Calculated properties

r²SCAN ΔSCF on r²SCAN+rVV10 geometries predicts that an N atom (in a molecule with no bond to the surface; bonded to 2 C and Si; accepting an H bond from O) of intact adsorbed SiH3(NiPr2) on amorphous SiO2 bearing 4.1 OH groups per square nanometer (coverage 0.69 per nm²) (remark: not checked against measurements; one small patch, and a learned potential made the glass; the surface is metastable, as it has a lower form; at best metastable, as a reacted form is lower) has a core-level N 1s binding-energy shift (relative to N bonded to 2 C and Si in gaseous SiH3(NiPr2)) of 0.72 eV, an initial-state part of the N 1s shift (relative to N bonded to 2 C and Si in gaseous SiH3(NiPr2)) of 1.47 eV and a final-state (screening) part of the N 1s shift (relative to N bonded to 2 C and Si in gaseous SiH3(NiPr2)) of -0.75 eV.

r²SCAN ΔSCF gives B on Si's site next to interstitial H in beta-Si3N4 (P63/m) (charge 0, atom: N with 1 H at 1.01 Å and 2 Si at 1.71 Å, 1.0 Å from the defect) (remark: such values missed their lab check) a core-level N 1s binding-energy shift (relative to the same site in the perfect crystal) of 0.00 eV, a core-level N 1s binding-energy shift (relative to the mean over N's sites in the perfect crystal) of -0.31 eV, an initial-state part of the N 1s shift (relative to the same site in the perfect crystal) of -0.21 eV and a final-state (screening) part of the N 1s shift (relative to the same site in the perfect crystal) of 0.21 eV.

r²SCAN ΔSCF on HSE06 geometries predicts that an N atom (bonded to 1 Al at 1.90 Å and 3 Ga at 1.92 to 1.99 Å; 2.3 Å from the defect's centre; 6.2 Å into the Al0.25Ga0.75N from the interface at the Ga face (0001) of GaN) at interstitial H (charge -1; 4.8 Å into the Al0.25Ga0.75N from the interface at the Ga face (0001) of GaN) in a stack of fully strained Al0.25Ga0.75N epilayer on GaN(0001) (remark: atoms' shifts narrowly missed their lab check; one small model of the interface; the alloy is an ordered stand-in; includes this model's interface dipole) has a core-level N 1s binding-energy shift (relative to the mean line inside the GaN without the defect) of -0.59 eV.

PBEsol ΔSCF on r²SCAN geometries gives a defect pair of an As-for-N substitution and an As-for-N substitution in wurtzite GaN (P6_3mc) (charge +2, atom: N with 4 Ga at 1.91 to 1.98 Å, 3.5 Å from the defect) (remark: such values missed their lab check) a core-level N 1s binding-energy shift (relative to the perfect crystal) of 0.79 eV.

HSE06 ΔSCF on r²SCAN+rVV10 geometries predicts that an N atom (in C6H17HfN2O; bonded to 2 C and Hf) of the adsorbed product of the step O-Hf(NEtMe)3* + H2O → O-Hf(NEtMe)2(OH)* + HNEtMe (earlier: Hf(NEtMe)4 binds at O-H and loses NEtMe as HNEtMe) on (-111)-oriented monoclinic HfO2 after surface hydroxylation (2.3 × 10¹⁴ terminal and 2.3 × 10¹⁴ bridging OH groups/cm²) (coverage 0.76 per nm²) (remark: not checked against measurements; the product may have lower forms) has a core-level N 1s binding-energy shift (relative to N bonded to 2 C and Hf in gaseous Hf(NEtMe)4) of -0.14 eV.

HSE06 ΔSCF on r²SCAN+rVV10 geometries gives an N atom (bonded to 2 C and Zr) of intact adsorbed ZrCp(NMe2)3 on bare amorphous InGaZnO4 (coverage 0.86 per nm²) (remark: not checked against measurements; one small patch, and a learned potential made the glass; at best metastable, as a reacted form is lower) a core-level N 1s binding-energy shift (relative to N bonded to 2 C and Zr in gaseous ZrCp(NMe2)3) of 0.47 eV.

RPBE ΔSCF on r²SCAN+rVV10 geometries gives an N atom (bonded to 2 C, and to Ru of the surface) of intact adsorbed pyridine on Ru(0001) with a quarter monolayer of atomic oxygen adsorbed at hcp hollows in a (2×2) arrangement (coverage 0.99 per nm²) (remark: not checked against measurements) a core-level N 1s binding-energy shift (relative to N bonded to 2 C in gaseous pyridine, after adding the adsorbate-free surface's work function) of -0.30 eV.

PBEsol ΔSCF on r²SCAN geometries predicts that a defect pair of a N vacancy defect and a Mg-for-Al substitution in wurtzite AlN (charge +2, atom: N with 3 Al at 1.83 to 1.88 Å and 1 Mg at 1.98 Å, 2.0 Å from the defect) (remark: such values missed their lab check) has a core-level N 1s binding-energy shift (relative to the perfect crystal) of 0.33 eV.

r²SCAN ΔSCF on r²SCAN+rVV10 geometries gives an N atom (bonded to 2 C and Zr) of intact adsorbed Zr(NMe2)4 on clean (0001)-oriented α-Al2O3 surface (coverage 0.73 per nm²) (remark: not checked against measurements) a core-level N 1s binding-energy shift (relative to N bonded to 2 C and Zr in gaseous Zr(NMe2)4) of -0.07 eV, an initial-state part of the N 1s shift (relative to N bonded to 2 C and Zr in gaseous Zr(NMe2)4) of 0.80 eV and a final-state (screening) part of the N 1s shift (relative to N bonded to 2 C and Zr in gaseous Zr(NMe2)4) of -0.87 eV.

r²SCAN ΔSCF gives a C-for-B substitution in BN (F-43m) (charge +1, atom: N with 1 C at 1.51 Å and 3 B at 1.60 Å, 1.5 Å from the defect) (remark: such values missed their lab check) a core-level N 1s binding-energy shift (relative to the perfect crystal) of 1.75 eV, an initial-state part of the N 1s shift (relative to the perfect crystal) of 1.93 eV and a final-state (screening) part of the N 1s shift (relative to the perfect crystal) of -0.18 eV.

r²SCAN ΔSCF on HSE06 geometries predicts that an N atom (bonded to 3 Si at 1.67 to 1.78 Å; 2.8 Å from the defect's centre; 6.5 Å into the amorphous Si3N4 from the interface) at an N vacancy (charge +1; 4.6 Å into the amorphous Si3N4 from the interface) in a stack of SiO2/Si3N4 stack (remark: atoms' shifts narrowly missed their lab check; one small model of the interface) has a core-level N 1s binding-energy shift (relative to the same atom without the defect) of 0.14 eV.